Compound	Symmetry	Case	Theory	Remark	Result
wurtzite Al0.75Sc0.25N with Zr on 6.25% of the cation sites and compensating vacancies on 2.08% of the cation sites	-	(0001) film at +3% biaxial strain, one quasi-random Al32Sc12Zr3N48 cell, single domain	r²SCAN+rVV10	this method missed its lab check; functionals disagree widely	effective piezoelectric coefficient d<sub>33</sub>,f of a clamped film along the film normal 230.67 pm/V
the gas-phase dissociative ionization e⁻ + ZnCl(hfac) → ZnCl⁺ + hfac + 2 e⁻	-	hfac: hexafluoroacetylacetonato	ωB97M-V//ωB97X-D3(BJ)	not checked against measurements	thermochemical threshold E<sub>th</sub>(0 K) 13.12 eV
amorphous In-Ga-Zn oxide (In:Ga:Zn = 1:3:6)	-	Zn atom (bonded to 4 O; 3.62 Å from the defect) at an O vacancy holding one H (charge +1; as H on metal; the missing O was bonded to 2 Ga and 1 Zn; nearest metals Ga at 1.8 Å, Zn at 2.3 Å, Ga at 2.3 Å, Zn at 3.1 Å and Ga at 3.1 Å)	r²SCAN	such values missed their lab check; a learned potential made the glass; the sign means little, as η is near 1	⁶⁷Zn quadrupole coupling constant (C_Q) 18.6 MHz; EFG asymmetry parameter η 0.97
amorphous TiO<sub>2</sub> surface with an OH density of 4.1 nm⁻²	-	reaction [C2H5O]* + Ru(tmm)(CO)3 → [C2H5O]Ru(tmm)(CO)2* + CO (Ru(tmm)(CO)3 = tricarbonyl(trimethylenemethane)ruthenium) at a full inhibitor layer of ethanol (bound by EtOH + OH* → C2H5O* + H2O; 4.1 per nm²), simulation cell cross-section 1.46 nm²	r²SCAN+rVV10	not checked against measurements; one patch of a glass that a learned potential made	reaction energy from the separated reactants to the adsorbed products 0.71 eV
silicon oxycarbide (amorphous, 9 at% C, 0 at% H, model formula Si<sub>42</sub>C<sub>10</sub>O<sub>64</sub>)	-	reaction Si-O + HCl → Si-Cl + H-O of one molecule with one Si-O bond, attack on Si bonded to 3 O and 1 C, cleaving one 1.65 Å bond to O that bridges 2 Si at 92°, site chosen for low TS energy	r²SCAN+rVV10	barely checked against measurements; the glass is a bond-switching model; probably about 0.2 eV too low, to judge by coupled cluster on molecules; the highest of 2 saddles	barrier height ΔE‡ relative to the infinitely separated molecule and glass 0.11 eV; E<sub>act</sub> with respect to the molecule's most favorable state next to the bond 0.66 eV
a single Mo adatom on Ru(10-10)	-	-	r²SCAN+rVV10	this method missed its lab check on metal adatoms; the slab's magnetism may be an artefact	E<sub>b</sub> of the adatom relative to the free atom (negative = bound) -5.216 eV
In<sub>2</sub>LaRh	Cmcm	geometry optimized at the r²SCAN level, axis convention a < c < b	PBEsol	-	mean Fermi velocity v<sub>F</sub> 5.43 ×10⁵ m/s
Hf6CoBi2	P-62m	r2SCAN structure	LAK + Boltzmann transport with a constant relaxation time	the same calculation in r2SCAN missed its lab check on Hall coefficients for a constant mean free path; so anisotropic that a polycrystal's value can lie far from the mean	ordinary Hall effect (OHE) coefficient in a weak a-axis magnetic field at 295 K (negative for electrons) -1.97 ×10⁻¹⁰ m³/C; ordinary weak-field Hall coefficient at 295 K with the field along the c axis (negative for electron-like carriers) 41.0 ×10⁻¹⁰ m³/C; ordinary Hall effect (OHE) coefficient averaged over orientations at 295 K (weak field, negative for electrons) 12.4 ×10⁻¹⁰ m³/C
cristobalite-like germanium diselenide	I-42d	substitutional Hf on the Ge site	r²SCAN+rVV10 with HSE06 band edges	spin-orbit coupling matters here, and is left out; less sure for a partly filled d or f shell	(0/-2) defect level above the top of the valence band 1.73 eV; (0/-2) defect level below the bottom of the conduction band 0.64 eV
Ga and Y co-doped wurtzite AlN (12.5% and 12.5% of cation sites, respectively)	-	stress-free, Al<sub>36</sub>Ga<sub>6</sub>Y<sub>6</sub>N<sub>48</sub> SQS supercell, one configuration	r²SCAN+rVV10	-	longitudinal bulk acoustic wave velocity along the c axis, open circuit 9.17 km s⁻¹
rutile tin dioxide	P4<sub>2</sub>/mnm	substitutional C on the O site, charge +2, C1 symmetry, local vibrational mode: the 3rd highest of 3, mainly a stretch of Sn-C	RPBE at r²SCAN's lattice	its lab check passed, but had no case like this; may lie within the host's longitudinal optical band	harmonic wavenumber ν̃ 769 cm-1
a-InGaZnO (In:Ga:Zn = 5:1:6)	-	Zn atom (bonded to 4 O; 2.52 Å from the defect) at interstitial H (charge +1; as a hydroxyl; nearest metals Zn at 2.2 Å, Zn at 2.5 Å, In at 2.6 Å, In at 2.7 Å and Ga at 2.9 Å)	r²SCAN	not checked against measurements; a learned potential made the glass; without the cell's charged background, about 0.2 eV higher per unit of positive charge; with the core hole its sign may differ	initial-state contribution to the Zn 1s binding energy shift from the average over Zn atoms in the defect-free film -0.12 eV; change in the atom's initial-state Zn 1s binding energy on introducing the defect 0.16 eV